DFT results

| formula | space group | case | measured | method | remark | electron affinity (EA) [eV] |
|---|---|---|---|---|---|---|
| Pb3Sn2SSe4 | R3m | (11-20) facet, 4.2-Å-thick slab | - | HSE | - | 3.15 |
| ordered Ga0.5Al0.5P | P3m1 | (11-20) facet, 7.8-Å-thick slab | - | GGA-PBE | - | 3.92 |
| MgZnSSe | P3m1 | (11-20) surface, 6.1 Å film | - | LDA | - | 3.53 |
| ditantalum pentoxide | Cmmm | (010) facet, 6.6-Å-thick slab | Ta2O5 (phase not stated): electron affinity 3.3 eV | GGA-PBEsol | - | 3.84 |
| Ga2AlAs3 | I-4m2 | (100) facet, 10.2-Å-thick slab | - | HSEsol | - | 4.10 |
| ordered In0.5Ga0.5Se | P63mc | two-dimensional (2D) nanosheet, 4 monolayers | - | optB86b-vdW | doubtful | 4.57 |
| disilver sulfide | Cmcm | (010) facet, 6.9-Å-thick slab | Ag2S (P21/c): electron affinity 3.66 eV | r²SCAN | - | 3.98 |
| ordered ZnS0.6Se0.4 | R3m | (11-20) facet, 3.9-Å-thick slab | - | GGA-PBEsol | - | 3.19 |